r2SCAN+U gives FeZnCuLaO6 in No. 7 an E_above_hull of 155 meV per atom and a theoretical density of 6.26 g cm⁻³.
r2SCAN+SOC gives CdCuRbO2 in No. 13 a valence-band spin-splitting energy of 0.00 meV, a valence-band spin-splitting constant of 0.00 eV Å, an energy separation of the spin-split conduction bands of 0.00 meV and a SOC-induced spin-splitting parameter α (conduction band) of 0.00 eV Å.
r²SCAN predicts that SnRu5Hf4 in No. 123 has an avg. Bader charge (Hf) of 1.60 e, an avg. Bader charge (Ru) of -1.38 e and an avg. Bader charge (Sn) of 0.51 e.
r2SCAN shifted to the HSE06 gap gives WCa2SrN4 in No. 31 a photon energy at which the direct absorption coefficient reaches 1 μm⁻¹ of 3.86 eV, a theoretical absorption onset relative to the band gap of 0.13 eV, a photon energy at which the direct absorption coefficient reaches 10 μm⁻¹ of 4.28 eV, an α_direct at λ = 589 nm of 0.00 per μm and an ideal solar conversion efficiency of a 0.5 micron thick PV cell without phonon-assisted absorption of 0.2 %.
r²SCAN gives YRh4Sn6 in I-42m an absorption cross section per unit volume of a small sphere in water from 400 to 700 nm of 10 μm²/μm³ and an absorption cross section per unit volume of a small sphere in water from 700 to 1350 nm of 5.4 μm²/μm³.
r²SCAN predicts that NiZr2P in No. 38 has a real part ε1 of the complex permittivity for 633 nm light of 6.3 and an imaginary part of the relative permittivity at 633 nm of 21.
r2SCAN shifted to the HSE06 gap gives GaTl5F8 in No. 216 a n∞ of 1.77, a clamped-ion dielectric permittivity ε(∞) of 3.14, a n at 589 nm of 1.82, an Abbe number (νd) of 22, a photon energy at which the direct absorption coefficient reaches 1 μm⁻¹ of 4.76 eV and a theoretical absorption onset relative to the band gap of 0.11 eV.
r2SCAN+rVV10 gives Fr4PoSe in No. 123 a formation energy per atom of -1.11 eV/atom.